TASK gives SnHfCd2Cu4S8 in #38 a CBM effective mass of 0.28 m0.